r²SCAN + spin-orbit coupling run on Sn2TeS6 (space group P-31m), electrons (remark: The undoped crystal's own electrons and holes change the coefficient by 10 μV/K or more up to 10¹⁸ per cm³ at 900 K, and the second set's often at heavier doping and lower temperature too. Those values hang on the gap, and on giving electrons and holes the same relaxation time. r2SCAN usually makes a gap too narrow. HSE06 gives these bands a gap of 1.36 eV) finished: S (900 K, doping 1e+18 cm⁻³) = -535 μV K⁻¹, S (900 K, doping 1e+19 cm⁻³) = -524 μV K⁻¹, S (900 K, doping 1e+20 cm⁻³) = -331 μV K⁻¹, S (900 K, doping 1e+21 cm⁻³) = -148 μV K⁻¹
HSE06 + spin-orbit coupling run on AgCd2GaSe4 (space group Pm), electrons finished: S (900 K, doping 1e+18 cm⁻³) = -37 μV K⁻¹, S (900 K, doping 1e+19 cm⁻³) = -57 μV K⁻¹, S (900 K, doping 1e+20 cm⁻³) = -70 μV K⁻¹
HSE06 + spin-orbit coupling run on CsH5P2O6 (space group C2/c), electrons finished: S (900 K, doping 1e+18 cm⁻³) = -719 μV K⁻¹, S (900 K, doping 1e+19 cm⁻³) = -520 μV K⁻¹, S (900 K, doping 1e+20 cm⁻³) = -323 μV K⁻¹, S (900 K, doping 1e+21 cm⁻³) = -132 μV K⁻¹
HSE06 + spin-orbit coupling run on Ba2InGaS5 (space group Cmc21), holes finished: S (900 K, doping 1e+18 cm⁻³) = 729 μV K⁻¹, S (900 K, doping 1e+19 cm⁻³) = 531 μV K⁻¹, S (900 K, doping 1e+20 cm⁻³) = 336 μV K⁻¹, S (900 K, doping 1e+21 cm⁻³) = 160 μV K⁻¹
r²SCAN + spin-orbit coupling run on RbCu3S2 (space group C2/m), electrons (remark: The undoped crystal's own electrons and holes change the coefficient by 10 μV/K or more up to 10¹⁸ per cm³ at 900 K, and the second set's often at heavier doping and lower temperature too. Those values hang on the gap, and on giving electrons and holes the same relaxation time. r2SCAN usually makes a gap too narrow. HSE06 gives these bands a gap of 1.54 eV) finished: S (900 K, doping 1e+18 cm⁻³) = -357 μV K⁻¹, S (900 K, doping 1e+19 cm⁻³) = -297 μV K⁻¹, S (900 K, doping 1e+20 cm⁻³) = -137 μV K⁻¹
r²SCAN + spin-orbit coupling run on β-AlF3, electrons finished: S (900 K, doping 1e+18 cm⁻³) = -567 μV K⁻¹, S (900 K, doping 1e+19 cm⁻³) = -370 μV K⁻¹, S (900 K, doping 1e+20 cm⁻³) = -183 μV K⁻¹
HSE06 + spin-orbit coupling run on Ag2HgSnSe2S2 (space group Fmm2), electrons finished: S (900 K, doping 1e+18 cm⁻³) = -287 μV K⁻¹, S (900 K, doping 1e+19 cm⁻³) = -176 μV K⁻¹, S (900 K, doping 1e+20 cm⁻³) = -68 μV K⁻¹
HSE06 + spin-orbit coupling run on Rb2SiF6 (space group Fm-3m), holes (remark: The holes are so heavy that they may hop rather than move in bands, which the calculation assumes) finished: S (900 K, doping 1e+18 cm⁻³) = 907 μV K⁻¹, S (900 K, doping 1e+19 cm⁻³) = 709 μV K⁻¹, S (900 K, doping 1e+20 cm⁻³) = 510 μV K⁻¹, S (900 K, doping 1e+21 cm⁻³) = 310 μV K⁻¹
HSE06 + spin-orbit coupling run on alpha-AuSe (space group C2/m), electrons finished: S (900 K, doping 1e+18 cm⁻³) = -26 μV K⁻¹, S (900 K, doping 1e+19 cm⁻³) = -26 μV K⁻¹, S (900 K, doping 1e+20 cm⁻³) = -33 μV K⁻¹, S (900 K, doping 1e+21 cm⁻³) = -58 μV K⁻¹
HSE06 + spin-orbit coupling run on YCrO4F (space group C2/m), electrons finished: S (900 K, doping 1e+18 cm⁻³) = -740 μV K⁻¹, S (900 K, doping 1e+19 cm⁻³) = -542 μV K⁻¹, S (900 K, doping 1e+20 cm⁻³) = -346 μV K⁻¹, S (900 K, doping 1e+21 cm⁻³) = -166 μV K⁻¹
HSE06 + spin-orbit coupling run on Mg3Sb2 (space group P-3m1), electrons finished: S (900 K, doping 1e+18 cm⁻³) = -224 μV K⁻¹, S (900 K, doping 1e+19 cm⁻³) = -386 μV K⁻¹, S (900 K, doping 1e+20 cm⁻³) = -250 μV K⁻¹, S (900 K, doping 1e+21 cm⁻³) = -96 μV K⁻¹
r²SCAN + spin-orbit coupling run on ordered Cd0.5Zn0.5Te (space group I-42d), holes finished: S (900 K, doping 1e+18 cm⁻³) = 615 μV K⁻¹, S (900 K, doping 1e+19 cm⁻³) = 418 μV K⁻¹, S (900 K, doping 1e+20 cm⁻³) = 229 μV K⁻¹, S (900 K, doping 1e+21 cm⁻³) = 90 μV K⁻¹
r²SCAN + spin-orbit coupling run on Na5H7Se4O18 (space group P-1), holes (remark: The holes are so heavy that they may hop rather than move in bands, which the calculation assumes) finished: S (900 K, doping 1e+18 cm⁻³) = 814 μV K⁻¹, S (900 K, doping 1e+19 cm⁻³) = 616 μV K⁻¹, S (900 K, doping 1e+20 cm⁻³) = 417 μV K⁻¹, S (900 K, doping 1e+21 cm⁻³) = 214 μV K⁻¹
HSE06 + spin-orbit coupling run on pyrite-type SnO2, electrons finished: S (900 K, doping 1e+18 cm⁻³) = -427 μV K⁻¹, S (900 K, doping 1e+19 cm⁻³) = -235 μV K⁻¹, S (900 K, doping 1e+20 cm⁻³) = -84 μV K⁻¹
HSE06 + spin-orbit coupling run on Hg2Cr2O8·H2O (space group C2/c), electrons finished: S (900 K, doping 1e+18 cm⁻³) = -793 μV K⁻¹, S (900 K, doping 1e+19 cm⁻³) = -595 μV K⁻¹, S (900 K, doping 1e+20 cm⁻³) = -396 μV K⁻¹, S (900 K, doping 1e+21 cm⁻³) = -197 μV K⁻¹
HSE06 + spin-orbit coupling run on WO2F2 (space group Cmcm), electrons finished: S (900 K, doping 1e+18 cm⁻³) = -685 μV K⁻¹, S (900 K, doping 1e+19 cm⁻³) = -486 μV K⁻¹, S (900 K, doping 1e+20 cm⁻³) = -289 μV K⁻¹, S (900 K, doping 1e+21 cm⁻³) = -108 μV K⁻¹
r²SCAN + spin-orbit coupling run on MgC2S2O6F6 (space group R-3), holes (remark: The holes are so heavy that they may hop rather than move in bands, which the calculation assumes) finished: S (900 K, doping 1e+18 cm⁻³) = 885 μV K⁻¹, S (900 K, doping 1e+19 cm⁻³) = 686 μV K⁻¹, S (900 K, doping 1e+20 cm⁻³) = 488 μV K⁻¹, S (900 K, doping 1e+21 cm⁻³) = 286 μV K⁻¹
HSE06 + spin-orbit coupling run on YBiV2O8 (space group I-4m2), electrons finished: S (900 K, doping 1e+18 cm⁻³) = -773 μV K⁻¹, S (900 K, doping 1e+19 cm⁻³) = -574 μV K⁻¹, S (900 K, doping 1e+20 cm⁻³) = -376 μV K⁻¹, S (900 K, doping 1e+21 cm⁻³) = -180 μV K⁻¹
HSE06 + spin-orbit coupling run on ordered CdTe0.2S0.8 (space group I-4m2), electrons finished: S (900 K, doping 1e+18 cm⁻³) = -400 μV K⁻¹, S (900 K, doping 1e+19 cm⁻³) = -212 μV K⁻¹, S (900 K, doping 1e+20 cm⁻³) = -75 μV K⁻¹
r²SCAN + spin-orbit coupling run on vacancy-ordered double perovskite Cs2PtBr6 (space group Fm-3m), holes (remark: The undoped crystal's own electrons and holes change the coefficient by 10 μV/K or more up to 10¹⁸ per cm³ at 900 K, and the second set's often at heavier doping and lower temperature too. Those values hang on the gap, and on giving electrons and holes the same relaxation time. r2SCAN usually makes a gap too narrow. HSE06 gives these bands a gap of 2.20 eV) finished: S (900 K, doping 1e+18 cm⁻³) = 793 μV K⁻¹, S (900 K, doping 1e+19 cm⁻³) = 646 μV K⁻¹, S (900 K, doping 1e+20 cm⁻³) = 449 μV K⁻¹, S (900 K, doping 1e+21 cm⁻³) = 252 μV K⁻¹
r²SCAN + spin-orbit coupling run on BaTeO3 (space group P21/m), electrons finished: S (900 K, doping 1e+18 cm⁻³) = -744 μV K⁻¹, S (900 K, doping 1e+19 cm⁻³) = -546 μV K⁻¹, S (900 K, doping 1e+20 cm⁻³) = -347 μV K⁻¹, S (900 K, doping 1e+21 cm⁻³) = -148 μV K⁻¹
HSE06 + spin-orbit coupling run on Ba2Bi2O5 (space group P4/mmm), holes finished: S (900 K, doping 1e+18 cm⁻³) = -38 μV K⁻¹, S (900 K, doping 1e+19 cm⁻³) = -35 μV K⁻¹, S (900 K, doping 1e+20 cm⁻³) = 3 μV K⁻¹
HSE06 + spin-orbit coupling run on Re2SbO6 (space group C2/c), holes finished: S (900 K, doping 1e+18 cm⁻³) = -5 μV K⁻¹, S (900 K, doping 1e+19 cm⁻³) = -5 μV K⁻¹, S (900 K, doping 1e+20 cm⁻³) = -6 μV K⁻¹, S (900 K, doping 1e+21 cm⁻³) = -11 μV K⁻¹
r²SCAN + spin-orbit coupling run on Ca3WO6 (space group P21/c), holes (remark: The holes are so heavy that they may hop rather than move in bands, which the calculation assumes) finished: S (900 K, doping 1e+18 cm⁻³) = 857 μV K⁻¹, S (900 K, doping 1e+19 cm⁻³) = 659 μV K⁻¹, S (900 K, doping 1e+20 cm⁻³) = 461 μV K⁻¹, S (900 K, doping 1e+21 cm⁻³) = 261 μV K⁻¹